r²SCAN+rVV10 predicts that the band of the O-H stretch of hydrogen-bonded OH bonded to Si (one mode per cell) at the reacting site after the step O-H* + O-HfCl3* → (O)2HfCl2* + HCl (earlier: HfCl4 binds at O-H and loses Cl as HCl) on amorphous SiO2 with 4.1 OH per nm² (1.5 nm² cell) (remark: not checked against measurements; one small patch, and a learned potential made the glass; the product may have lower forms) has an infrared intensity (per cell, field normal to the surface) of 0.8 km/mol.

rev-vdW-DF2 predicts that a single Ir adatom on bare MgO(100) (unreacted with the surface) (remark: the same calculation in r2SCAN+rVV10 missed its lab check) has a binding energy against the free atom (positive if bound) of 2.18 eV.

r2SCAN gives an O atom (bonded to 1 In and 2 Ga at 1.89 to 2.06 Å) in amorphous mixed oxide of indium, gallium and zinc in the atomic proportions 2:1:1 (non-defective cell, melt-quench realization 5) (remark: such values missed their lab check; a learned potential made the glass) a quadrupole coupling C_Q of ¹⁷O of 4.85 MHz and a field-gradient asymmetry η of 0.46.

r2SCAN gives Lu5 Pt3 [P63/mcm] a lattice constant a of 8.274 Å and a lattice constant c of 5.949 Å.

ωB97M(2)//PBE0-D3(BJ) gives the gas-phase reaction [Cd(OtBu)2]2 → 2 Cd(OtBu)2 (remark: not checked against measurements) a dissociation enthalpy at 298 K of 169.8 kJ/mol.

PBEsol on rescaled r²SCAN geometries gives the V_Co–F complex in Co1 Si1 [P213] (F coordinated by 1 Si, vacancy formation energy included, F from HF releasing H2, removed Co referenced to elemental Co) (remark: not checked against measurements) a solution energy (without zero-point energy) of 4.31 eV and a solution energy (with zero-point energy from r2SCAN) of 4.25 eV.

harmonic transition-state theory on r²SCAN+rVV10//rev-vdW-DF2 predicts that the reaction Ni(tmeda)Cl2* → NiCl2* + tmeda* on Ni/Si-terminated NiSi(111) (tmeda: tetramethylethylenediamine) (remark: the same calculation in rev-vdW-DF2 missed its lab check on barriers; may be bound too weakly, as this method favours another spin; the path may rise further; it probably has a faster way to split; only an estimate, as no saddle converged) has a log10 of the forward rate constant in s⁻¹ (200 °C) of 7.9, a log10 of the forward rate constant in s⁻¹ (300 °C) of 8.7, a log10 of the forward rate constant in s⁻¹ (400 °C) of 9.2, a log10 of the backward rate constant in s⁻¹ (300 °C, per site at unit coverages) of -2.7 and a log10 of the reaction probability per collision from the gas (300 °C) of 0.0.

LAK on r²SCAN geometries gives a Zn atom (bonded to 4 O; 2.77 Å from the defect) at interstitial H (charge -1; as H on metal; nearest metals Zn at 1.7 Å, Zn at 1.7 Å, Zn at 2.8 Å, Ga at 2.8 Å and Zn at 3.1 Å) in a-GaZnO (Ga:Zn = 1:2) (remark: such values missed their lab check; a learned potential made the glass; usually not the lowest form at this charge) a quadrupole coupling C_Q of ⁶⁷Zn of 26.5 MHz.

LAK on r²SCAN geometries predicts that a Zn atom (bonded to 5 O; 3.70 Å from the defect) at an O vacancy (charge +2; the missing O was bonded to 1 In, 1 Ga and 2 Zn; nearest metals In at 2.2 Å, Zn at 2.6 Å, Zn at 2.8 Å, Ga at 2.9 Å and Zn at 3.0 Å) in amorphous In-Ga-Zn oxide (In:Ga:Zn = 5:1:6) (remark: such values missed their lab check; a learned potential made the glass; the structure isn't a minimum in HSE06) has a quadrupole coupling C_Q of ⁶⁷Zn of 14.1 MHz.

r²SCAN+rVV10 predicts that an uncharged 180° domain wall in an NbOI2-type monolayer of NbOI2 (at +2% strain along the metal-oxygen chain axis with the other axis held, started between two pairs of chains, two walls per 2 cells) (remark: not checked against measurements; the wall may be at a saddle, and functionals differ widely) has a wall energy (negative if stripes are preferred) of 0.37 meV/Å and a peak polar displacement between the walls as a share of the uniform layer's of 0.99.

ωB97M-V/SMD//B3LYP-D4 predicts that the intermediate in the aqueous cleavage of the Ta-N bond of TaO(OH)2-NHTaO(OH)2 (a cluster model of the oxidised surface of a nitride of Ta) by HF with H3O⁺ (3 further explicit waters, etchant at 1 mol/L, its parts already together, a path on which the metal first binds the new group; at this point: with the bond whole and a new group other than water on the metal) has a Ta-N Wiberg bond order (bond to the leaving group) of 0.43, an intrinsic atomic orbital charge on the central Ta of 2.03 e, an intrinsic atomic orbital charge on the leaving N of -0.93 e and a Ta-F Wiberg bond order (new bond) of 0.60.

ωB97M-V//ωB97X-D3(BJ) predicts that the gas-phase dissociative ionization e⁻ + MeCHO → CH3CO + H⁺ + 2 e⁻ (parent molecule: acetaldehyde) has a thermochemical threshold energy at 0 K of 17.21 eV.